{"formula": "gas-phase dissociative electron attachment e⁻ + Ir(iPr-amd)(CO)2 → Ir(CO)2⁻ + iPr-amd", "case": "iPr-amd: N,N'-diisopropylacetamidinato", "xc": "ωB97M-V//ωB97X-D3(BJ)", "remark": "not checked against measurements", "0 K thermochemical limit for the reaction [eV]": 2.74}